Simulation summary

ZrPbSi<sub>3</sub>Ge<sub>5</sub> in Imm2, #44 by MACE-MPA-0 (machine-learned potential) (remark: doubtful: the cell and its end members may not have kept one structure) → formation energy referenced to the I-4m2 phases of Pb<sub>2</sub>Si<sub>3</sub>Ge<sub>5</sub> and Zr<sub>2</sub>Si<sub>3</sub>Ge<sub>5</sub> 4.290 meV/atom